DFT results

According to PET-OMAD-S (machine-learned potential), W2MoSi (#131) has an elastic tensor component C44 of 104.9 GPa, a ν (Hill average) of 0.291, a speed of sound (longitudinal, polycrystalline) of 5.566 km/s, a polycrystalline transverse sound velocity of 3.021 km/s and a θ_D from the mean sound velocity of 410.5 K.

At the PET-OMat-S (machine-learned potential) level, Al5N2As3 (#160) (P = 3 GPa) shows a volume of 17.2 A^3/atom.

According to r2SCAN meta-GGA, damiaoite (PtIn2) ((111) biaxial strain, ε = -1.2%) has a lowest zone-center optical phonon frequency (negative if imaginary) of 135.8 cm^-1.

At the SevenNet-0 (machine-learned potential) level, Hf2PtSi2 (#71) shows a formation energy per atom of -0.97 eV atom⁻¹.

At the r2SCAN meta-GGA level, Zr4AgGa (#97) (-1.6% uniaxial strain parallel to [100]) shows a calculated bandgap of 0.00 eV.

According to HSE06 hybrid DFT, Zr2PdAl3 (#166) has an elastic tensor component C33 of 263.1 GPa, an elastic tensor component C44 of 76.31 GPa, a ν (Hill average) of 0.240, a speed of sound (longitudinal, polycrystalline) of 6.458 km/s, a polycrystalline transverse sound velocity of 3.775 km/s and a θ_D from the mean sound velocity of 482.0 K.

According to DFT (PBEsol), Cs2TiBr5I (#107) (remark: doubtful) has an ε_∞ (isotropic average) of 4.469 and a mean long-wavelength refractive index of 2.114.

According to MACE-MPA-0 (machine-learned potential), ordered TiPtGe0.5Si0.5 (#160) has a lowest zone-center optical phonon frequency (negative if imaginary) of 55.54 cm^-1.